Simulation summary

a-Zn-Si-W-O (cation ratio Zn:Si:W = 51:30:19) was studied in r2SCAN+rVV10 (remark: a learned potential made the glass; this method failed its lab check; its conductivities tend to be low), where its Allen–Feldman κ at 100 K equals 0.344 W/m·K, its Allen–Feldman κ at 150 K equals 0.434 W/m·K, its Allen–Feldman κ at 200 K equals 0.491 W/m·K, its Allen–Feldman κ at 250 K equals 0.531 W/m·K, its Allen–Feldman κ at 400 K equals 0.601 W/m·K and its Allen–Feldman κ at 500 K equals 0.626 W/m·K. amorphous germanium-tellurium-selenium (16 at.% Ge, 9 at.% Te and 75 at.% Se) was studied in r2SCAN+rVV10 (remark: a learned potential made the glass; this method failed its lab check; its conductivities tend to be low), where its Allen–Feldman κ at 100 K equals 0.121 W/m·K, its Allen–Feldman κ at 150 K equals 0.127 W/m·K, its Allen–Feldman κ at 200 K equals 0.130 W/m·K, its Allen–Feldman κ at 250 K equals 0.131 W/m·K, its Allen–Feldman κ at 400 K equals 0.133 W/m·K and its Allen–Feldman κ at 500 K equals 0.133 W/m·K. Within r2SCAN+rVV10, a-Sn-Zn-Si-In-O (cation ratio Sn:Zn:Si:In = 53:22:15:10) (remark: a learned potential made the glass; this method failed its lab check; its conductivities tend to be low) is found to have an Allen–Feldman κ at 100 K of 0.414 W/m·K, an Allen–Feldman κ at 150 K of 0.546 W/m·K, an Allen–Feldman κ at 200 K of 0.635 W/m·K, an Allen–Feldman κ at 250 K of 0.696 W/m·K, an Allen–Feldman κ at 400 K of 0.792 W/m·K and an Allen–Feldman κ at 500 K of 0.822 W/m·K. Within r2SCAN+rVV10, amorphous gallium-germanium-arsenic-selenium (6 at.% Ga, 14 at.% Ge, 18 at.% As and 62 at.% Se) (remark: a learned potential made the glass; this method failed its lab check; its conductivities tend to be low) is found to have an Allen–Feldman κ at 100 K of 0.139 W/m·K, an Allen–Feldman κ at 150 K of 0.150 W/m·K, an Allen–Feldman κ at 200 K of 0.154 W/m·K, an Allen–Feldman κ at 250 K of 0.157 W/m·K, an Allen–Feldman κ at 400 K of 0.159 W/m·K and an Allen–Feldman κ at 500 K of 0.160 W/m·K. Within r2SCAN+rVV10, amorphous antimony-tellurium-selenium (35 at.% Sb, 30 at.% Te and 35 at.% Se) (remark: a learned potential made the glass; this method failed its lab check; its conductivities tend to be low) is found to have an Allen–Feldman κ at 100 K of 0.149 W/m·K, an Allen–Feldman κ at 150 K of 0.157 W/m·K, an Allen–Feldman κ at 200 K of 0.160 W/m·K, an Allen–Feldman κ at 250 K of 0.161 W/m·K, an Allen–Feldman κ at 400 K of 0.163 W/m·K and an Allen–Feldman κ at 500 K of 0.163 W/m·K. a-La-Hf-Nb-O (cation ratio La:Hf:Nb = 50:28:22) was studied in r2SCAN+rVV10 (remark: a learned potential made the glass; this method failed its lab check; its conductivities tend to be low), where its Allen–Feldman κ at 100 K equals 0.386 W/m·K, its Allen–Feldman κ at 150 K equals 0.513 W/m·K, its Allen–Feldman κ at 200 K equals 0.605 W/m·K, its Allen–Feldman κ at 250 K equals 0.670 W/m·K, its Allen–Feldman κ at 400 K equals 0.772 W/m·K and its Allen–Feldman κ at 500 K equals 0.803 W/m·K. Within r2SCAN+rVV10, amorphous La58Hf42 oxynitride with 30% N (remark: a learned potential made the glass; this method failed its lab check; its conductivities tend to be low) is found to have an Allen–Feldman κ at 600 K of 0.813 W/m·K. a-Si-La-O (cation ratio Si:La = 60:40) was studied in r2SCAN+rVV10 (remark: a learned potential made the glass; this method failed its lab check; its conductivities tend to be low), where its Allen–Feldman κ at 600 K equals 0.738 W/m·K.